Computed values

r2SCAN+D3(BJ) predicts that WTiMo2S8 [Imm2] has a density of states within about 0.4 eV of the Fermi level of 0.251 states/eV per atom.
HSE06 hybrid DFT predicts that a substitutional Se impurity at the O site (3-fold site) in NaRuBi$_2$O$_6$ [R3] (1 in 18) (remark: doubtful: it includes the strain energy of another functional's geometry) has a substitution energy of 1.95 eV.
SOGGA gives the Ba$_2$Bi$_2$S$_5$(100) surface [C2/m] (11.8 Å film) an electron affinity of 2.46 eV.
r2SCAN meta-GGA predicts that a sheet of Nb3VTe8 (remark: not the ground state) has a lattice constant a of 7.429 Å and a height between the outermost atoms of 3.629 Å.
DFT (PBEsol) predicts that the (010) surface of Li2ZrO3 [Cmmm] (9.5 Å film) has a surface energy of 0.59 J/m2.
r2SCAN+D3(BJ) gives a sheet of Hf$_4$VS$_8$Se$_2$ [Cm] (1 layer) a cleavage energy of 0.34 J/m2.
HSE06 hybrid DFT gives Sc2In2AlGa2N7 [Cm] (remark: doubtful: the cell and its end members may not have kept one structure) an energy of mixing from Sc2In2Ga3N7 and Sc2In2Al3N7 in the Cm structure of 1.737 meV/atom.
HSE06 hybrid DFT predicts that RuAgCuO$_4$ [Imma] (remark: doubtful) has a largest spin moment on one atom of 2.073 μB.
r2SCAN meta-GGA gives a neutral vacancy on the Ra sublattice in a sheet of RaGa$_2$Br$_6$ (36-atom cell) an ionization energy of 6.39 eV.
optB86b-vdW gives a neutral vacancy on the Nb sublattice in CaB$_2$NbO$_6$ [R$\bar{3}$] (40-atom cell) a density of states within about 0.4 eV of the Fermi level of 0.286 states/eV per atom.
r2SCAN meta-GGA gives neutral antisite Ni on the Ge sublattice (4-fold site) in Ca$_2$Ni$_4$CuGe$_3$ [P$\bar{4}$m2] (30-atom cell, from the pure elements) a formation energy of 1.54 eV.
r2SCAN meta-GGA predicts that a neutral vacancy on the Hf sublattice in Mg$_3$Hf$_3$Zr [P6$_3$/m] (28-atom cell, from the pure elements) has a formation energy of 1.94 eV.
r2SCAN+D3(BJ) predicts that Ag$_3$SbTe$_4$ [C2/m] has a density of states within about 0.4 eV of the Fermi level of 0.419 states/eV per atom.
OFR2 gives Ta$_2$NbW$_6$Al$_3$ [Immm] (remark: doubtful: it includes the strain energy of another functional's geometry) an energy of mixing from TaW2Al and NbW2Al in the Fm-3m structure of -0.977 meV/atom.
r2SCAN+rVV10 predicts that the RaPbTeO$_6$(11$\bar{2}$0) surface [P312] (11.0 Å film) has an ionization energy of 7.13 eV.
DFT (PBEsol) gives In substituting for Si (4-fold site) in Sr2Zn4GeSi3 [P-4m2] (1 in 12) (remark: doubtful) a density of states within about 0.4 eV of the Fermi level of 0.192 states/eV per atom.
r2SCAN meta-GGA gives PbFCl-type HoSF (remark: doubtful: the run may have ended in a false, metastable or unconverged electronic or spin state) a largest spin moment on one atom of 3.859 μB.
MS0 gives SrSn2Ge2 [P-3m1] (remark: doubtful: it includes the strain energy of another functional's geometry) a formation energy of -0.26 eV/atom.
B1WC gives Mg$_6$Zn$_2$SeS$_5$Te$_2$ [Fmm2] a calculated band gap of 2.23 eV.
r2SCAN meta-GGA predicts that a neutral Pt-on-In antisite in ZrPtPdIn [F-43m] (32-atom cell) has a density of states within about 0.4 eV of the Fermi level of 0.540 states/eV per atom.
HSE06 hybrid DFT predicts that the (100) surface of MoRu6 [C2/m] (8.4 Å film) (remark: doubtful: it includes the strain energy of another functional's geometry) has a surface energy of 3.14 J/m2.
rVV10 predicts that a sheet of Sn$_2$Te$_3$ [R$\bar{3}$m] (2 layers) has a work function of 5.07 eV.
DFT-LDA gives the YRuZn$_2$(100) surface [I4/mmm] (8.0 Å film) (remark: doubtful: it includes the strain energy of another functional's geometry) a surface energy of 1.63 J/m2.
HSE06 hybrid DFT predicts that a neutral vacancy on the N sublattice (site 4 of 5) in In$_5$GaN$_5$Sb [P3m1] (36-atom cell, from the pure elements) (remark: doubtful: it includes the strain energy of another functional's geometry) has a formation energy of 1.86 eV.